compound & symmetry & case & method & remark & result \\
\hline
bromine-doped R3m InGaZnO4 with a dopant concentration of 1.4×10²¹ cm⁻³ (2.78% of the oxygen sites) & - & crystal with Ga and Zn in separate layers, periodic array of neutral dopants, site beside 1 Ga and 3 Zn, at the undoped r2SCAN lattice, site symmetry m, no spin-orbit coupling & r2SCAN meta-GGA & not checked against measurements & rms electron–defect scattering matrix element of the dopant multiplied by supercell volume Ω, for q = 0.73 Å⁻¹ at 1.51 eV from the conduction band edge 24 eV Å³ \\
wurtzite aluminum nitride & - & Al-site Pt, charge +1, spin 1, about C3v symmetry, nucleus: Al with 4 N at 1.88 to 1.90 Å, 5.39 Å from the atom with the most spin, mean of 3 alike & PBEsol on HSE06 geometries & the isotropic part lacks core polarization & isotropic hyperfine parameter a for ²⁷Al -0.46 MHz; ²⁷Al dipolar hyperfine coupling b (A∥ = a_iso + 2b) 0.17 MHz \\
gaseous SiF3(OSiH3) & - & name: trifluoro(siloxy)silane & binary-encounter-Bethe (BEB) theory on G0W0 levels//ωB97X-D3(BJ) & not checked against measurements & total electron impact ionisation cross-section at 200 eV 9.16 Å²; total electron impact ionisation cross-section at 500 eV 5.79 Å²; total electron impact ionisation cross-section at 1000 eV 3.62 Å² \\
N2H4* + F* → NH2NH* + HF* on Ir(211) predosed to 12.8 F per nm² & - & 1.09 nm² cell & optB88-vdW//rev-vdW-DF2 & not checked against measurements; the layer rearranges into a higher form than its reference, and a lower one may exist; an adsorbed state may be short-lived & reaction energy with each species adsorbed separately 0.46 eV \\
cubic Y2O3 & Ia-3 & Ge on Y's site, on the Y site with 6 O neighbours at a mean 2.28 Å, net spin 0 μB at charge -1 and 1 μB at charge -2, in a metastable form at charge -1 & HISS & one vibration describes it poorly; the host also self-traps holes; such values missed their lab check & FWHM at 0 K of the luminescence from hole capture by a centre of charge -2 0.44 eV \\
monoclinic ZrO2 & P21/c & C on O's site next to Y on Zr's site, charge -1, on the O site with 4 Zr at 2.15 to 2.27 Å, atom: Y with 6 O at 2.19 to 2.37 Å and 1 C at 2.44 Å, part of the defect & PBEsol ΔSCF on r2SCAN geometries & such values missed their lab check, which had only other elements & ΔEB(Y 3d) relative to Y_Zr (q = -1) 0.02 eV \\
gaseous SiMe3(dmae) & - & name: (2-dimethylaminoethoxy)trimethylsilane & G0W0@ωB97X-D3(BJ)//ωB97X-D3(BJ) & - & binding energy of occupied level 13, counted from the highest, with levels of like energy grouped 15.6 eV; binding energy of occupied level 14, counted from the highest, with levels of like energy grouped 16.1 eV; binding energy of occupied level 15, counted from the highest, with levels of like energy grouped 16.5 eV; binding energy of occupied level 16, counted from the highest, with levels of like energy grouped 17.2 eV; binding energy of occupied level 17, counted from the highest, with levels of like energy grouped 19.4 eV \\
rutile TiO2 & P42/mnm & Pt on Ti's site, net spin 2 μB at charge +2 and 1 μB at charge +1 & HISS & the spin is unsure; depends on the cell's size; the host also self-traps holes; such values missed their lab check & vertical optical transition energy for hole ionization at q = +2 2.09 eV \\
In-Ga-Zn oxide (amorphous, 2:1:2 metal atomic ratio) & - & O atom (bonded to 1 In, 1 Ga and 2 Zn; 3.54 Å from the defect) at interstitial H (charge -1; as a hydroxyl; nearest metals In at 2.7 Å, Zn at 2.7 Å, Zn at 2.7 Å, Ga at 2.9 Å and Zn at 3.0 Å) & r2SCAN meta-GGA & not checked against measurements; a learned potential made the glass; metals trap two of the electrons, and in HSE06 such forms are almost never as stable as charge +1; includes a lasting rearrangement of the glass; without the cell's charged background, about 0.2 eV higher per unit of positive charge; with the core hole its sign may differ & O 1s binding energy shift in the initial-state approximation, relative to the O mean in the pristine film 0.25 eV; O 1s binding energy shift without final-state effects, relative to the same atom in the absence of the defect -0.24 eV \\
free-standing ZrO2 slab (parent phase: polar orthorhombic Pca21, orientation: (100), cation layers: 6) & - & polar axis c, 1×2 cell, bare, doped with 1 Ta for Zr and 1 N for O per 51 Å² cell, dopants in the second cation layer & r2SCAN on r2SCAN+rVV10 geometries & the same calculation in r2SCAN+rVV10 missed its lab check; the doped film is only metastable; the doped film is only metastable with the dopants in the middle & tantalum segregation energy relative to the mid-slab position, negative values favorable -0.144 eV per Ta \\
one N atom on free-standing monolayer h-BN with a single B vacancy whose 3 rim atoms are replaced by O & - & where it lands & RPBE-D3(0) on r2SCAN+rVV10 geometries & - & net spin magnetisation 3 μB \\
Si(100)-(2×1):Cl with one Cl per dimer Si atom & - & one impact of a neutral 75 eV Ar atom, incident along the normal, on a line that passes 1.91 Å from Si 1.2 Å below the top and 0.14 Å from Si 2.5 Å below the top, slab at 0 K & RPBE molecular dynamics & not checked against measurements; one trajectory, not a mean & largest depth attained by Ar along the inward normal from the uppermost host atom (negative above it) 4.05 Å; maximum recoil energy of any slab atom 60.81 eV \\
hexagonal La2O3 & P-3m1 & F on O's site next to a vacancy of La, charge -3, spin 1/2, on the O site with 4 La at a mean 2.39 Å, about Cs symmetry, nucleus: La with 6 O at 2.38 to 2.73 Å and 1 F at 2.48 Å, with the most spin, mean of 2 alike & r2SCAN on HSE06 geometries & hardly checked against measurements for such a metal; the orbital term is left out, and may be large; the isotropic part lacks core polarization & isotropic HFCC for lanthanum-139 -2.34 MHz; anisotropic ¹³⁹La hyperfine coupling constant b (A∥ = a + 2b) 5.46 MHz \\
reaction WCp2* + H* → W(Cp)* + CpH* on W(110) & - & - & harmonic transition-state theory on r2SCAN+rVV10//rev-vdW-DF2 & the same calculation in rev-vdW-DF2 missed its lab check on barriers; an adsorbate's ring lies on the surface, and has nearly left its metal; the saddle is only one stage's, and another may be higher; DFT didn't follow the whole path & log10(kf/s⁻¹) at 200 °C, per site at unit coverages -12.2; log10(kf/s⁻¹) at 300 °C, per site at unit coverages -7.9; log10(kf/s⁻¹) at 400 °C, per site at unit coverages -4.8 \\
In-Ga-O in the amorphous phase (In:Ga at. ratio 1:5) & - & Ga atom (bonded to 4 O; 2.87 Å from the defect) at an O vacancy holding one H (charge +1; as H on metal; the missing O was bonded to 1 In and 2 Ga; nearest metals Ga at 1.6 Å, In at 2.3 Å, Ga at 2.7 Å, Ga at 2.9 Å and Ga at 3.2 Å) & LAK on r2SCAN geometries & such values missed their lab check; a learned potential made the glass; includes a lasting rearrangement of the glass & ⁷¹Ga quadrupolar coupling constant C_Q 25.6 MHz \\
gas-phase dissociation MgCl(NEtMe)⁻ → MgCl⁻ + NEtMe & - & - & ωB97M-V//ωB97X-D3(BJ) & not checked against measurements & dissociation energy D_0 1.88 eV \\
gaseous Se(OH)(OiPr) & - & name: hydroxo(isopropoxo)selenium & G0W0@ωB97X-D3(BJ)//ωB97X-D3(BJ) & - & binding energy of occupied level 13, counted from the highest, with levels of like energy grouped 19.5 eV \\
Si0.5Ge0.5(100)-(2×1), with one H on each dimer atom, then modified (added O: 6.5 per nm²) & - & recoil ejection of SiO from the surface, kick along the outward normal to the group SiO as a whole with ligands that it shared with its neighbours, which has 1 Si-Ge, 2 Si-O and 1 O-Si bonds to the surface and whose Si lies 2.45 Å below the highest atom, 1.22 nm² cell at 0 K, one trajectory after a recoil of 17.73 eV & r2SCAN molecular dynamics & - & potential energy change at 80.94 fs 12.80 eV; potential energy change at 103.4 fs 13.50 eV; potential energy change at 125.9 fs 12.46 eV \\
6-atom Zn nanocluster on a single-layer 1T-SnS2 nanosheet & - & unreacted with the surface & r2SCAN+rVV10 & this method missed its lab check; the flat form isn't level & energy change on going from the flat-lying to the heaped or upright form 0.02 eV \\
the transition state for diffusion of B into the stepped Rh(211) surface & - & 1.4 B atoms/nm², between its most stable site up to 2.15 Å deep and that 2.15 to 4.3 Å deep & rev-vdW-DF2 & - & height h of B above the top atoms of the bare surface -3.21 Å; B–Rh nearest-neighbour distance 1.88 Å; partial charge on B from Bader analysis 0.65 e \\
H interstitial near the interfaces of a Hf0.5Zr0.5O2/SiO2/Si(001) gate stack & - & 0.7 Å into the amorphous SiO2 from interface 2, the first interface of SiO2 with Hf0.5Zr0.5O2, bonded to 1 O at charge +1, bonded to 1 Hf + 1 Zr at charge -1 & HISS & one site in one model; one charge is only metastable; the H stays a proton, with its electrons on the stack's own atoms; the same calculation in HSE06 missed its lab check & ε(+1/0) − E_VBM, Si 1.80 eV \\
low-cristobalite SiO2(101) (single-silanol coverage: 4.9 nm⁻²) & - & band of the torsion of OH bonded to Si (mixed with the bend of OH bonded to Hf; the lower in wavenumber of 2 such; one mode per cell) at the reacting site after the step Hf-O-H* + InMe3 → Hf-O-InMe2* + CH4 (earlier: HfCl4 binds at O-H and loses Cl as HCl, then H2O replaces the grafted group's Cl with OH, releasing HCl (three times)), 1.6 nm² cell & r2SCAN+rVV10 & the product may have lower forms & relative weight of the specified vibration in the band 74 % \\
single Zn adatom at a square-microfacet (A-type) step on the Ru(0001) surface & - & - & RPBE & the same calculation in r2SCAN+rVV10 missed its lab check on metal adatoms & adsorption energy at the base of the step, with respect to an isolated atom (negative means binding) -1.858 eV \\
NO on C6H6-precovered Mo(110) (1.7 C6H6/nm²) & - & 1.75 nm² cell & rev-vdW-DF2 & - & net adsorbate charge (Bader partitioning of the electron density) -1.46 e; adsorption-induced work function change 0.08 eV; highest harmonic wavenumber of the adsorbate 663 1/cm \\